{"formula": "Mn2B", "sg": "I4/mcm", "case": "V substituting for Mn, 1 in 16", "xc": "LDA", "density of electronic states g(E) within roughly 0.4 eV on either side of the Fermi level [states/eV per atom]": 0.949}
{"formula": "Sr2Rh2Ga3", "sg": "C2/m, #12", "xc": "LDA", "density of electronic states g(E) within roughly 0.4 eV on either side of the Fermi level [states/eV per atom]": 0.461}
{"formula": "Zr3S4Te2", "sg": "P3m1, #156", "xc": "rVV10", "density of electronic states g(E) within roughly 0.4 eV on either side of the Fermi level [states/eV per atom]": 0.301}
{"formula": "fcc Ag", "case": "Rh at a substitutional site (RhAg), 1 in 27", "xc": "OFR2", "remark": "doubtful", "density of electronic states g(E) within roughly 0.4 eV on either side of the Fermi level [states/eV per atom]": 0.270}